crystal	functional	remark	ΔH_r at 298 K [eV]
the reaction RuCl2(CO)3(g) + 4 Al(CH3)3(g) → RuAl2(s) + 2 Al(CH3)2Cl(g) + 3 CO(g) + 8 CH3(g)	ωB97M(2) with measured sublimation enthalpies and rev-vdW-DF2's formation energy of the solid	the same calculation in ωB97M-V missed its lab check	10.90